LaCuSi in P63/mmc by HSE06 (remark: without LO-TO splitting) -> highest Γ-point phonon frequency 275 cm⁻¹